Calculated properties

transition-state theory with Eckart tunneling on ωB97M-V//ωB97X-D3(BJ) predicts that the gas-phase ligand exchange Cu(hfac)(cod) + AlH3 → CuH(cod) + AlH2(hfac) (cod: 1,5-cyclooctadiene, hfac: hexafluoroacetylacetonate) (remark: not checked against measurements; in ωB97M-V at 300 °C it's limited by collisions, so only an upper bound; overstated, as the saddle lies below the reactants) has a base-10 logarithm of the high-pressure-limit probability of reaction per collision at 100 °C of 0.0, a base-10 logarithm of the high-pressure-limit probability of reaction per collision at 200 °C of 0.0, a base-10 logarithm of the high-pressure-limit probability of reaction per collision at 300 °C of 0.0 and a base-10 logarithm of the high-pressure-limit probability of reaction per collision at 400 °C of 0.0. transition-state theory with Eckart tunneling on ωB97M-V//ωB97X-D3(BJ) predicts that the gas-phase reaction MoOCl3 + HN(CH3)2 → MoO(N(CH3)2)Cl2 + HCl (remark: this method missed its lab check on rates; the pair may be trapped as a complex) has a base-10 logarithm of the high-pressure-limit probability of reaction per collision at 100 °C of -8.2, a base-10 logarithm of the high-pressure-limit probability of reaction per collision at 200 °C of -7.7, a base-10 logarithm of the high-pressure-limit probability of reaction per collision at 300 °C of -7.3 and a base-10 logarithm of the high-pressure-limit probability of reaction per collision at 400 °C of -7.0. transition-state theory with Eckart tunneling on ωB97M-V//ωB97X-D3(BJ) gives the gas-phase abstraction Mo((CH3)3CN)2(N(CH3)2)2 + OH → Mo(CH3C(CH2)(CH3)N)((CH3)3CN)(N(CH3)2)2 + H2O (remark: not checked against measurements; overstated, as the saddle lies below the reactants) a base-10 logarithm of the high-pressure-limit probability of reaction per collision at 100 °C of -3.2, a base-10 logarithm of the high-pressure-limit probability of reaction per collision at 200 °C of -3.5, a base-10 logarithm of the high-pressure-limit probability of reaction per collision at 300 °C of -3.7 and a base-10 logarithm of the high-pressure-limit probability of reaction per collision at 400 °C of -3.8. transition-state theory with Eckart tunneling on ωB97M-V//ωB97X-D3(BJ) predicts that the gas-phase formation of W(OH)3Br2 and HBr from W(OH)2Br3 and H2O by protonolysis (remark: this method missed its lab check on rates; strong spin-orbit coupling is left out) has a base-10 logarithm of the high-pressure-limit probability of reaction per collision at 100 °C of -6.3, a base-10 logarithm of the high-pressure-limit probability of reaction per collision at 200 °C of -6.0, a base-10 logarithm of the high-pressure-limit probability of reaction per collision at 300 °C of -5.7 and a base-10 logarithm of the high-pressure-limit probability of reaction per collision at 400 °C of -5.5. transition-state theory with Eckart tunneling on ωB97M-V//ωB97X-D3(BJ) predicts that the gas-phase conversion of MoCl4 to Mo(SiCl3)Cl3 via silylation by Si2Cl6 with release of SiCl4 (remark: not checked against measurements) has a base-10 logarithm of the high-pressure-limit probability of reaction per collision at 100 °C of -31.4, a base-10 logarithm of the high-pressure-limit probability of reaction per collision at 200 °C of -26.0, a base-10 logarithm of the high-pressure-limit probability of reaction per collision at 300 °C of -22.5 and a base-10 logarithm of the high-pressure-limit probability of reaction per collision at 400 °C of -20.0. transition-state theory with Eckart tunneling on ωB97M-V//ωB97X-D3(BJ) gives the gas-phase reaction of WBr5 with (CH3)3CNH2 to form W((CH3)3CNH)Br4 by proton transfer and HBr elimination (remark: this method missed its lab check on rates; strong spin-orbit coupling is left out) a base-10 logarithm of the high-pressure-limit probability of reaction per collision at 100 °C of -9.5, a base-10 logarithm of the high-pressure-limit probability of reaction per collision at 200 °C of -8.9, a base-10 logarithm of the high-pressure-limit probability of reaction per collision at 300 °C of -8.5 and a base-10 logarithm of the high-pressure-limit probability of reaction per collision at 400 °C of -8.2. transition-state theory with Eckart tunneling on ωB97M-V//ωB97X-D3(BJ) gives the gas-phase silylation Co(CH2CHCH2)(CO)3 + Si2Cl6 → Co(SiCl3)(CO)3 + SiCl3CH2CHCH2 (remark: not checked against measurements; part of the path wasn't followed, so the barrier may be higher) a base-10 logarithm of the high-pressure-limit probability of reaction per collision at 100 °C of -28.5, a base-10 logarithm of the high-pressure-limit probability of reaction per collision at 200 °C of -23.9, a base-10 logarithm of the high-pressure-limit probability of reaction per collision at 300 °C of -20.8 and a base-10 logarithm of the high-pressure-limit probability of reaction per collision at 400 °C of -18.7. transition-state theory with Eckart tunneling on ωB97M-V//ωB97X-D3(BJ) predicts that the gas-phase formation of Pt(OOH)Cl(CO)2 and HCl from PtCl2(CO)2 and H2O2 by protonolysis (remark: this method missed its lab check on rates) has a base-10 logarithm of the high-pressure-limit probability of reaction per collision at 100 °C of -14.9, a base-10 logarithm of the high-pressure-limit probability of reaction per collision at 200 °C of -12.9, a base-10 logarithm of the high-pressure-limit probability of reaction per collision at 300 °C of -11.6 and a base-10 logarithm of the high-pressure-limit probability of reaction per collision at 400 °C of -10.7. transition-state theory with Eckart tunneling on ωB97M-V//ωB97X-D3(BJ) gives the gas-phase reaction Rh(C2H5C5H4)(CO)2 + HCOOH → Rh(HCOO)(CO)2 + C2H5C5H5 (EtCpH: 1-ethylcyclopentadiene) (remark: this method missed its lab check on rates; part of the path wasn't followed, so the barrier may be higher) a base-10 logarithm of the high-pressure-limit probability of reaction per collision at 100 °C of -18.8, a base-10 logarithm of the high-pressure-limit probability of reaction per collision at 200 °C of -16.2, a base-10 logarithm of the high-pressure-limit probability of reaction per collision at 300 °C of -14.4 and a base-10 logarithm of the high-pressure-limit probability of reaction per collision at 400 °C of -13.1. transition-state theory with Eckart tunneling on ωB97M-V//ωB97X-D3(BJ) predicts that gas-phase Rh(Me-amd)(CO)2 + Cl -> Rh(CH3NC(CH3)NCH2)(CO)2 + HCl (Me-amd: N,N'-dimethylacetamidinate) (remark: not checked against measurements; in ωB97M-V at 300 °C it's limited by collisions, so only an upper bound; overstated, as the saddle lies below the reactants) has a base-10 logarithm of the high-pressure-limit probability of reaction per collision at 100 °C of 0.0, a base-10 logarithm of the high-pressure-limit probability of reaction per collision at 200 °C of 0.0, a base-10 logarithm of the high-pressure-limit probability of reaction per collision at 300 °C of 0.0 and a base-10 logarithm of the high-pressure-limit probability of reaction per collision at 400 °C of -0.1. transition-state theory with Eckart tunneling on ωB97M-V//ωB97X-D3(BJ) gives the gas-phase protolysis Ti(N(CH3)2)4 + CH3CH(CH3)OH → Ti(CH3CH(CH3)O)(N(CH3)2)3 + HN(CH3)2 (remark: this method missed its lab check on rates; overstated, as the saddle lies below the reactants) a base-10 logarithm of the high-pressure-limit probability of reaction per collision at 100 °C of -6.1, a base-10 logarithm of the high-pressure-limit probability of reaction per collision at 200 °C of -6.3, a base-10 logarithm of the high-pressure-limit probability of reaction per collision at 300 °C of -6.4 and a base-10 logarithm of the high-pressure-limit probability of reaction per collision at 400 °C of -6.5. transition-state theory with Eckart tunneling on ωB97M-V//ωB97X-D3(BJ) predicts that the gas-phase protolysis SnCl3I + HI → SnCl2I2 + HCl (remark: this method missed its lab check on rates) has a base-10 logarithm of the high-pressure-limit probability of reaction per collision at 100 °C of -15.2, a base-10 logarithm of the high-pressure-limit probability of reaction per collision at 200 °C of -12.8, a base-10 logarithm of the high-pressure-limit probability of reaction per collision at 300 °C of -11.2 and a base-10 logarithm of the high-pressure-limit probability of reaction per collision at 400 °C of -10.0. transition-state theory with Eckart tunneling on ωB97M-V//ωB97X-D3(BJ) predicts that the gas-phase formation of GeCl2(OCH3)2 and HCl from GeCl3OCH3 and CH3OH by protonolysis (remark: this method missed its lab check on rates) has a base-10 logarithm of the high-pressure-limit probability of reaction per collision at 100 °C of -14.2, a base-10 logarithm of the high-pressure-limit probability of reaction per collision at 200 °C of -12.5, a base-10 logarithm of the high-pressure-limit probability of reaction per collision at 300 °C of -11.3 and a base-10 logarithm of the high-pressure-limit probability of reaction per collision at 400 °C of -10.5. transition-state theory with Eckart tunneling on ωB97M-V//ωB97X-D3(BJ) gives the ligand redistribution Pt(CH3)F5(g) + Al(CH3)3(g) → Pt(CH3)2F4(g) + Al(CH3)2F(g) (remark: not checked against measurements; in ωB97M-V at 300 °C it's limited by collisions, so only an upper bound; a species has a lower, rearranged form; a lower saddle may exist; needs a change of spin, so may be far slower; overstated, as the saddle lies below the reactants; the pair may be trapped as a complex; a path in another spin may be far faster; strong spin-orbit coupling is left out; a species is a high-lying triplet, not what would really form) a log10 of the fraction of collisions that react via the triplet pathway at 100 °C in the high-pressure limit of 0.0, a log10 of the fraction of collisions that react via the triplet pathway at 200 °C in the high-pressure limit of 0.0, a log10 of the fraction of collisions that react via the triplet pathway at 300 °C in the high-pressure limit of 0.0 and a log10 of the fraction of collisions that react via the triplet pathway at 400 °C in the high-pressure limit of 0.0.